Simulation summary

LAK ΔSCF on r2SCAN geometries gives a Zn atom (neighbours O at 1.85, 1.94, 2.02 and 2.04 Å; nearest metal Zn at 2.84 Å; 2.36 Å from the defect) at an O vacancy (charge +2; the missing O was bonded to 1 In, 1 Ga and 2 Zn; nearest metals Ga at 2.1 Å, Zn at 2.4 Å, In at 2.6 Å, Zn at 2.8 Å and In at 3.1 Å) in amorphous In-Ga-Zn-O (In:Ga:Zn = 2:1:2) (remark: not checked against measurements; a learned potential made the glass; includes a lasting rearrangement of the glass; without the cell's charged background, about 0.2 eV higher per unit of positive charge) a core-level Zn 2p binding-energy shift (relative to its element's mean in the defect-free film) of 0.23 eV.
optB88-vdW//rev-vdW-DF2 gives the reaction MoH2(cyclo[CCHCHCHCH])(Cp)* → MoH2(Cp)* + cyclo[CCHCHCHCH]* on Si-terminated Mo5Si3(110) (remark: the same calculation in rev-vdW-DF2 missed its lab check) an activation barrier from the adsorbed reactant of 0.45 eV.
harmonic transition-state theory on rev-vdW-DF2 gives the dissociation of adsorbed SiH<sub>2</sub>Cl<sub>2</sub> into adsorbed SiHCl<sub>2</sub> and H on PF<sub>3</sub>-precovered Co/Si-terminated CoSi(100) (4.3 PF<sub>3</sub>/nm²) (simulation cell of 1.17 nm² in the surface plane) (remark: this method missed its lab check on clean surfaces' barriers) a log10 of the forward rate constant in s⁻¹ (200 °C) of 11.7, a log10 of the forward rate constant in s⁻¹ (300 °C) of 12.0, a log10 of the forward rate constant in s⁻¹ (400 °C) of 12.1, a log10 of the backward rate constant in s⁻¹ (300 °C, per site at unit coverages) of 10.6 and a log10 of the reaction probability per collision from the gas (300 °C, if the layer doesn't block it) of 0.0.
PBEsol on r2SCAN geometries gives Ca migration by the vacancy mechanism in NiSi2 (space group Fm-3m) (on Si's site, paired with a vacancy of Si, rich limits set by the pure elements or spontaneous vacancies, ignoring other compounds) (remark: the same calculation in r2SCAN missed its lab check; diffusion in real samples may be far faster) an activation energy of diffusion with equilibrium vacancies (Ni-rich) of 0.75 eV and an activation energy of diffusion with equilibrium vacancies (Si-rich) of 1.43 eV.
r²SCAN gives an O atom (bonded to 2 In and 2 Zn; to 2 In and 1 Zn without the defect; 3.20 Å from the defect) at interstitial H (charge -1; as a hydroxyl; nearest metals Zn at 2.5 Å, Zn at 2.6 Å, Zn at 2.7 Å, Zn at 2.8 Å and Zn at 2.9 Å) in a-In-Zn-O (cation ratio In:Zn = 1:2) (remark: such values missed their lab check; a learned potential made the glass; it may ionize in a larger cell; metals trap two of the electrons, and in HSE06 such forms are almost never as stable as charge +1; includes a lasting rearrangement of the glass) a quadrupole coupling C_Q of ¹⁷O of 2.43 MHz and a field-gradient asymmetry η of 0.82.
r2SCAN with a full core hole predicts that an O atom (neighbours Zn at 1.95 Å (which has 4 O), Zn at 1.96 Å (4 O), Zn at 2.01 Å (4 O), Zn at 2.07 Å (4 O)) in a-Ga-Zn-O (cation ratio Ga:Zn = 1:5) (defect-free, melt-quenched sample 6, broadened by 1 eV, energy scale aligned to the experimental peak of ZnO) (remark: not checked against measurements; a learned potential made the glass) has a peak cross-section of the O K-edge absorption (1st of 3 peaks) of 1.02 Mb, a peak cross-section of the O K-edge absorption (2nd of 3 peaks) of 0.82 Mb and a peak cross-section of the O K-edge absorption (3rd of 3 peaks) of 0.61 Mb.
r2SCAN-D4//ωB97X-D3(BJ) predicts that the gas-phase dissociative ionization e⁻ + SeMe(OSiMe3) → Se(OSiMe3)⁺ + CH3 + 2 e⁻ (remark: not checked against measurements) has a thermochemical threshold energy at 0 K of 10.29 eV.
r2SCAN+rVV10 predicts that a tetragonal P4mm PbZr<sub>0.5</sub>Ti<sub>0.5</sub>O<sub>3</sub>(001) ferroelectric capacitor with Pd(001) electrodes under short-circuit boundary conditions (17 cation planes thick, ending in PbO, ordered alloy, fcc Pd strained to fit the film, single domain, at the interface that the polarization points toward) (remark: not checked against measurements; an interface reacted) has a distance from the film's outermost cations to the electrode's first plane of 2.10 Å, a buckling of the electrode's first plane of 0.00 Å, a Bader charge of the nearer half of the electrode of -1.56 e/nm², a mean Bader charge of the film's outermost O of -1.17 e and a greatest height of the film's O beyond its outermost cations of -0.46 Å.
r²SCAN gives interstitially incorporated W in amorphous GeSe (charge state q = +3, lowest-energy site per supercell, averaged over supercells) (remark: this method missed its lab check; a learned potential made the glass) a distance from W to its nearest atom of 2.50 Å.
r²SCAN gives an O atom (bonded to 3 Ga; 3.43 Å from the defect) at interstitial H (charge -1; as a hydroxyl; nearest metals Ga at 2.5 Å, Ga at 2.8 Å, Ga at 2.8 Å, Ga at 2.8 Å and Zn at 3.2 Å) in amorphous Ga-Zn oxide (Ga:Zn = 5:1) (remark: such values missed their lab check; a learned potential made the glass; metals trap two of the electrons) a quadrupole coupling C_Q of ¹⁷O of 3.91 MHz and a field-gradient asymmetry η of 0.32.
PBE0-D3(BJ)//ωB97X-D3(BJ) gives the product complex of the gas-phase ligand exchange W((CH3)3CN)2(N(CH3)2)2 + BH3 → WH((CH3)3CN)2(N(CH3)2) + BH2N(CH3)2 (spin-zero state) (remark: not checked against measurements) an enthalpy at 298 K relative to the separated reactants of -205.4 kJ/mol.
r²SCAN predicts that a Zn atom (bonded to 3 O and 1 H; to 4 O without the defect; 1.58 Å from the defect) at an O vacancy holding one H (charge -1; as H on metal; the missing O was bonded to 4 Zn; nearest metals Zn at 1.6 Å, Zn at 1.8 Å, Zn at 1.8 Å, Zn at 2.3 Å and Zn at 3.1 Å) in amorphous In-Ga-Zn-O (In:Ga:Zn = 1:3:6) (remark: not checked against measurements; a learned potential made the glass; metals trap two of the electrons, and in HSE06 such forms are almost never as stable as charge +1; without the cell's charged background, about 0.2 eV higher per unit of positive charge; with the core hole its sign may differ) has an initial-state Zn 1s binding-energy shift (relative to its element's mean in the defect-free film) of 0.80 eV and an initial-state Zn 1s binding-energy shift (relative to the same atom without the defect) of 0.48 eV.
GGA-PBEsol predicts that the band of the O-H stretch of hydrogen-bonded OH bonded to Si (one mode per cell) at the reacting site before the step O-HfCl3* + HCOOH → O-HfCl2(O2CH)* + HCl (earlier: HfCl4 binds at O-H and loses Cl as HCl) on SiO<sub>2</sub>(101) (α-cristobalite, 4.9 single silanols/nm²) (lateral cell size 1.6 nm²) (remark: not checked against measurements; rough, from few k-points) has an infrared intensity (per cell, summed over both in-plane directions) of 790 km/mol.
PBEsol on r2SCAN geometries gives silicon-site rhenium (Re<sub>Si</sub>) in ZrSi<sub>2</sub> (space group Cmcm, #63) (most stable of the symmetry-inequivalent sites) (remark: not checked against measurements) a solution energy (against bulk Re and bulk Si) of 2.44 eV.
PBE0-D3(BJ)//ωB97X-D3(BJ) predicts that the gas-phase protolysis Cu(iPr-amd) + (CH3)2NNH2 → Cu(CH3N(CH3)NH) + HiPr-amd (HiPr-amd: N,N'-diisopropylacetamidine, iPr-amd: N,N'-diisopropylacetamidinate) (remark: the same calculation in ωB97M-V missed its lab check on activation energies; the saddle lies below the separated products) has an activation enthalpy at 298 K (from separated reactants, singlet path) of -95.3 kJ/mol.
r²SCAN predicts that polar orthorhombic (Pca21) HfO2 with Sc on 12.5% of the cation sites and compensating vacancies on 3.12% of the O sites ((111) film at 0% biaxial strain, one quasi-random Hf28Sc4O62 cell, uniform polarization reversal through the tetragonal structure) (remark: the same calculation in r2SCAN+rVV10 missed its lab check; the tetragonal structure is distorted; real films switch at far lower fields) has an intrinsic coercive field from the path's steepest slope (forward) of 17.7 MV/cm and an intrinsic coercive field from the path's steepest slope (backward) of 9.3 MV/cm.
LAK on r2SCAN geometries gives an In atom (bonded to 6 O; 3.34 Å from the defect) at interstitial H (charge -1; as H on metal; nearest metals In at 1.7 Å, Zn at 1.8 Å, In at 2.1 Å, In at 3.3 Å and In at 3.4 Å) in a-In-Zn-O (cation ratio In:Zn = 2:1) (remark: such values missed their lab check, which had only other elements; a learned potential made the glass; usually not the lowest form at this charge) a quadrupole coupling C_Q of ¹¹⁵In of 161 MHz.
DFT-LDA gives La,Cl-codoped monoclinic Hf<sub>0.5</sub>Zr<sub>0.5</sub>O<sub>2</sub> (P21/c) with La on 6.25% of cation sites and Cl on 3.12% of anion sites (no applied stress, one SQS realization with cell contents Hf<sub>15</sub>Zr<sub>15</sub>La<sub>2</sub>O<sub>62</sub>Cl<sub>2</sub>) (remark: not checked against measurements) a mean optical permittivity of 5.22.
rev-vdW-DF2 predicts that HCHO on Cl/Ru(0001) at an Cl precoverage of 5.9 atoms/nm² (simulation cell of 1.02 nm² in the surface plane) has a shortest bond from adsorbate C to surface Ru of 2.13 Å, a shortest bond from adsorbate O to surface Ru of 2.10 Å, a C-H bond length within the adsorbate of 1.10 Å and a C-O bond length within the adsorbate of 1.41 Å.
binary-encounter-Bethe (BEB) theory on Hartree-Fock orbitals with an ωB97M-V threshold predicts that gaseous Ga(OH)(Me-amd)2 (name: bis(N,N'-dimethylacetamidinato)(hydroxo)gallium) (remark: this method missed its lab check) has a peak total electron-impact ionization cross section of 32.7 Å².
HSE06-D3(BJ)//r2SCAN+rVV10 with a ωB97M-V cluster correction predicts that the reaction F* + H* → HF(g) (recombinative desorption) at the two atoms of one dimer (Si-F and Si-H) on silicon (001)-2x1 passivated with chlorine except at the sites involved (periodic cell with a 2.36 nm² cross section) (remark: r2SCAN+rVV10 missed its lab check on barriers; the saddle may be that of another motion) has an activation barrier of 2.82 eV, a reverse barrier (from the adsorbed products) of 0.14 eV and an overall barrier (largest rise from any state to a later one, desorption included) of 3.23 eV.
harmonic transition-state theory on rev-vdW-DF2 predicts that the reaction MoH2Cp2* → MoH2(cyclo[CCHCHCHCH])(Cp)* + H* on Mo(110) precovered with 6.8 O per nm² (simulation cell of 1.75 nm² in the surface plane) (remark: this method missed its lab check on clean surfaces' barriers; may be too fast, as any rise to the separated fragments isn't counted) has a log10 of the reaction probability per collision from the gas (300 °C, if the layer doesn't block it) of 0.0.
HSE06 ΔSCF on r2SCAN+rVV10 geometries predicts that a surface Zn atom (bonded to O and 2 F, and to F of the adsorbate; 0.8 Å below the adsorbate-free surface's top heavy atom) beside reacted F2 (split into 2 × F (on Zn)) on fluorinated wurtzite ZnO(10-10), with 11.9 F per nm² (coverage 0.75 per nm²) (remark: its lab check passed, but had no case like this; the surface is metastable, as it has a lower form; its calibration, in a metal, may not carry over; other products may be lower) has a core-level Zn 2p3/2 binding energy (from the vacuum level of the adsorbate-free surface, calibrated to one measured line) of 1028.58 eV.
HSE06 (partly with r2SCAN force constants) + T-matrix and Boltzmann transport gives boron-site cobalt (Co<sub>B</sub>) in c-BN (charge q = 0, 2S = 2, n<sub>def</sub> = 1×10²⁰ cm⁻³) (remark: the same calculation in r2SCAN missed its lab check; leaves out scattering by the defect's spin or reorientation; rough, as its electronic state depends on the k-points; the force constants are rough) a lattice thermal conductivity at 300 K (free paths limited by boundaries to 20 nm) of 53.6 W/(m K), a lattice thermal conductivity at 300 K (free paths limited by boundaries to 100 nm) of 116 W/(m K) and a lattice thermal conductivity at 300 K (free paths limited by boundaries to 1000 nm) of 175 W/(m K).